Calculated properties

At the a mean-field microkinetic model on rev-vdW-DF2 (worse than guessing on published processes) level, thermal atomic layer deposition of Rh on Rh(111) using [RhCl(PF3)2]2, O2 and NH3, pulsed in that order (doses: 10 Pa for 2 s then 100 Pa for 10 s then 100 Pa for 10 s, with 5 s purges) (remark: this model missed its lab check; by-products leave only because the model's crowding weakens their binding; self-limited growth) shows a net growth per cycle (GPC) of Rh at 300 °C of 7.6 atoms/nm² and a net growth per cycle (GPC) of Rh at 400 °C of 8.2 atoms/nm².